{"formula": "CH3CH2I(ads) → C2H5(ads) + I(ads) on Ru(0001) at a CO precoverage of 9.8 nm⁻²", "case": "supercell area of 1.02 nm²", "xc": "r2SCAN+rVV10//rev-vdW-DF2", "remark": "the same calculation in rev-vdW-DF2 missed its lab check on clean surfaces' barriers; any barrier to entering the layer is left out", "saddle-point energy with respect to the gaseous reactant [eV]": -0.99}
{"formula": "RhCl(CO)2(ads) → RhCl(CO)(ads) + CO(ads) on H-covered Rh(211), initial H coverage 11.2 atoms nm⁻²", "case": "supercell area of 1.07 nm²", "xc": "optB88-vdW//rev-vdW-DF2", "remark": "the same calculation in rev-vdW-DF2 missed its lab check on clean surfaces' barriers; the barrier may be too high, as the path starts above the reactants' lowest state; any barrier to entering the layer is left out", "saddle-point energy with respect to the gaseous reactant [eV]": -3.31}
{"formula": "elementary step CH3CH2OH* → CH3CHOH* + H* on O-covered Mo(110) with 10.7 preadsorbed O atoms per nm²", "case": "supercell area of 1.12 nm²", "xc": "RPBE//rev-vdW-DF2", "remark": "the layer has a lower arrangement that the search missed; any barrier to entering the layer is left out", "saddle-point energy with respect to the gaseous reactant [eV]": 1.37}